compound; space group; functional; result
Ba₄SrIn₅Sn intermetallic; P6̄m2; DFT-r2SCAN; "⟨V_Bader⟩(Ba) 32.0 Å3; ⟨V_Bader⟩(Sr) 24.6 Å3; ⟨V_Bader⟩(In) 33.8 Å3; ⟨V_Bader⟩(Sn) 69.0 Å3"
Sc3RhAl2; P4/mmm; DFT-r2SCAN; "⟨V_Bader⟩(Sc) 11.6 Å3; ⟨V_Bader⟩(Rh) 25.4 Å3; ⟨V_Bader⟩(Al) 24.9 Å3"
BaCrF5; C2/c; r2SCAN+U; "⟨V_Bader⟩(Ba) 25.1 Å3; ⟨V_Bader⟩(Cr) 7.7 Å3; ⟨V_Bader⟩(F) 16.5 Å3"
In₃CrF₆ (indium chromium fluoride); Fm3̄m; r2SCAN+U; "⟨V_Bader⟩(In) 26.9 Å3; ⟨V_Bader⟩(Cr) 7.4 Å3; ⟨V_Bader⟩(F) 14.6 Å3"
SrVO3; P21/m; r2SCAN+U; "⟨V_Bader⟩(Sr) 17.2 Å3; ⟨V_Bader⟩(V) 8.2 Å3; ⟨V_Bader⟩(O) 16.6 Å3"
Ti₈WGa₂ intermetallic; C2/m; DFT-r2SCAN; "⟨V_Bader⟩(Ti) 13.7 Å3; ⟨V_Bader⟩(W) 27.4 Å3; ⟨V_Bader⟩(Ga) 22.4 Å3"
Ni₅Pd₃ intermetallic; P4/mmm; DFT-r2SCAN; "⟨V_Bader⟩(Ni) 10.9 Å3; ⟨V_Bader⟩(Pd) 14.6 Å3"
CaPd₆Cu₆ intermetallic; Immm; DFT-r2SCAN; "⟨V_Bader⟩(Ca) 12.3 Å3; ⟨V_Bader⟩(Pd) 17.1 Å3; ⟨V_Bader⟩(Cu) 11.7 Å3"
CuAu-ordered Ga2SbAs; P-4m2; r2SCAN+rVV10; "⟨V_Bader⟩(Ga) 18.6 Å3; ⟨V_Bader⟩(Sb) 34.7 Å3; ⟨V_Bader⟩(As) 29.8 Å3"
AuZn₅Ga₂ intermetallic; Cm; DFT-r2SCAN; "⟨V_Bader⟩(Au) 23.8 Å3; ⟨V_Bader⟩(Zn) 15.2 Å3; ⟨V_Bader⟩(Ga) 17.0 Å3"
Ca2AuGe; P21/m; DFT-r2SCAN; "⟨V_Bader⟩(Ca) 15.1 Å3; ⟨V_Bader⟩(Au) 35.8 Å3; ⟨V_Bader⟩(Ge) 34.9 Å3"
Rb₂Pt₃ZrS₆ (rubidium platinum zirconium sulfide); Fmmm; DFT-r2SCAN; "⟨V_Bader⟩(Rb) 28.6 Å3; ⟨V_Bader⟩(Pt) 21.4 Å3; ⟨V_Bader⟩(Zr) 12.3 Å3; ⟨V_Bader⟩(S) 27.1 Å3"
Zr5B2Te; I4/mcm; DFT-r2SCAN; "⟨V_Bader⟩(Zr) 16.6 Å3; ⟨V_Bader⟩(B) 15.4 Å3; ⟨V_Bader⟩(Te) 30.3 Å3"
YAg3Se3; P-31m; DFT-r2SCAN; "⟨V_Bader⟩(Ag) 20.5 Å3; ⟨V_Bader⟩(Y) 15.3 Å3; ⟨V_Bader⟩(Se) 29.6 Å3"
Y2Zr3Rh2; C2/m; DFT-r2SCAN; "⟨V_Bader⟩(Y) 18.5 Å3; ⟨V_Bader⟩(Zr) 21.3 Å3; ⟨V_Bader⟩(Rh) 29.5 Å3"
CaCr(PO₄)₂; P3̄; r2SCAN+U; "⟨V_Bader⟩(Ca) 12.8 Å3; ⟨V_Bader⟩(Cr) 6.6 Å3; ⟨V_Bader⟩(P) 2.8 Å3; ⟨V_Bader⟩(O) 13.9 Å3"
LiCu₂F₅ (lithium copper fluoride); Cmcm; r2SCAN+U; "⟨V_Bader⟩(Li) 3.1 Å3; ⟨V_Bader⟩(Cu) 9.3 Å3; ⟨V_Bader⟩(F) 14.3 Å3"
YIn₂F₄ (yttrium indium fluoride); I4/mmm; DFT-r2SCAN; "⟨V_Bader⟩(Y) 12.5 Å3; ⟨V_Bader⟩(In) 32.0 Å3; ⟨V_Bader⟩(F) 18.8 Å3"
Sr₂ZrVO₆ (strontium zirconium vanadium oxide); Pnma; r2SCAN+U; "⟨V_Bader⟩(Sr) 16.3 Å3; ⟨V_Bader⟩(Zr) 9.6 Å3; ⟨V_Bader⟩(V) 6.7 Å3; ⟨V_Bader⟩(O) 13.2 Å3"
titanium(IV) sulfide (TiS₂); R3̄m; r2SCAN+rVV10; "⟨V_Bader⟩(Ti) 8.6 Å3; ⟨V_Bader⟩(S) 27.4 Å3"
ordered CoIn₀.₂Al₀.₈; P4/mmm; DFT-r2SCAN; "⟨V_Bader⟩(Co) 17.0 Å3; ⟨V_Bader⟩(In) 15.5 Å3; ⟨V_Bader⟩(Al) 5.2 Å3"
CsTlSn2Cl6; C2/c; r2SCAN+rVV10; "⟨V_Bader⟩(Cs) 37.0 Å3; ⟨V_Bader⟩(Tl) 33.4 Å3; ⟨V_Bader⟩(Sn) 25.7 Å3; ⟨V_Bader⟩(Cl) 32.2 Å3"
NaAlH₃BP₂O₁₀; C2/c; DFT-r2SCAN; "⟨V_Bader⟩(Na) 8.5 Å3; ⟨V_Bader⟩(Al) 3.2 Å3; ⟨V_Bader⟩(H) 1.6 Å3; ⟨V_Bader⟩(B) 1.1 Å3; ⟨V_Bader⟩(P) 2.7 Å3; ⟨V_Bader⟩(O) 14.3 Å3"
K₃PuCl₆ (potassium plutonium chloride); R3̄; r2SCAN+U; "⟨V_Bader⟩(K) 22.0 Å3; ⟨V_Bader⟩(Pu) 20.6 Å3; ⟨V_Bader⟩(Cl) 37.2 Å3"